DFT results

SevenNet-0+D3(BJ) (machine-learned potential) gives orthorhombic ScPb2TaO6 in Amm2 (biaxially strained by +3% in the (100) plane) a volume of 14.4 Å³ per atom.